Computed values

| Compound | Space group | System | Method | Remark | Result |
|---|---|---|---|---|---|
| process e⁻ + SiF2(NCO) → SiF2 + NCO⁻ (dissociative attachment, gas phase) | - | - | ωB97M-V//ωB97X-D3(BJ) | not checked against measurements | thermodynamic energy threshold E_thr at 0 K -0.72 eV |
| InGaZnO4 (IGZO) | P2/m | interstitial nitrogen, cation-ordered structure, total magnetic moment 1 μB for q = +2 and 2 μB for q = +1, metastable configuration at q = +2 | r²SCAN | one charge is never the lowest (negative U); one charge would lose its carrier to a band | mass-weighted lattice relaxation ΔQ between the +2 and +1 charge states 5.22 amu^½ Å; maximum displacement of any atom between the q = +2 and q = +1 geometries 0.41 Å |
| a 5-atom Mn cluster on α-cristobalite SiO2(101) with 4.9 single silanols per nm² | - | - | r²SCAN+rVV10 | this method missed its lab check; reactions weren't searched for, so a lower one may exist | energy of the configuration with broken surface bonds relative to the lowest-energy intact one -1.83 eV |
| zinc blende Al0.75Sc0.25N with Zn on 12.5% of the cation sites and compensating vacancies on 4.17% of the N sites | - | stress-free, one quasi-random Al30Sc12Zn6N46 cell | GGA-PBEsol | not checked against measurements | energy relative to the wurtzite phase 64.1 meV per formula unit |